DFT results

Formula & Symmetry & Case & Theory & Remark & Highest zone-center phonon [cm-1] \\
\hline
Li2Hg2PSb & R3m & - & PET-MAD-S 1.6 (machine-learned potential) & without LO-TO splitting & 304 \\
SrMg$_{2}$Ti$_{2}$O$_{7}$ & Imm2, #44 & -3% uniaxial strain along [100] & PBEsol & without LO-TO splitting & 764 \\
HgBeC$_{4}$N$_{4}$S$_{4}$ & I$\bar{4}$, #82 & - & r²SCAN & without LO-TO splitting & 2239 \\
Ag$_{3}$PO$_{4}$ & R3c, #161 & - & PBEsol & without LO-TO splitting & 986 \\